ZrPt2SSe5 (P3m1), +0.75% strain applied along the [0001] axis; r²SCAN; theoretical band gap: 0.0 eV
TiTaWRu intermetallic (P4mm); HSE06; theoretical band gap: 0.0 eV
CsMg4PAs2 (P4/mmm), +1% biaxial strain in the (100) plane; vdW-DF3-opt1; theoretical band gap: 1.3 eV
SrCaWMoO8 (I-4); HSE06; theoretical band gap: 5.4 eV
HfRuCoZn intermetallic (F-43m); PBEsol+SOC; theoretical band gap: 0.0 eV
Ga2SbTe4 (I4/m); SCAN; theoretical band gap: 0.0 eV
1T-ZrSe2; HLE17; theoretical band gap: 0.7 eV [lab value: band gap 1.2 eV]
Sr3Fe2O5 (Immm), at 2 GPa; vdW-DF-C09; theoretical band gap: 0.0 eV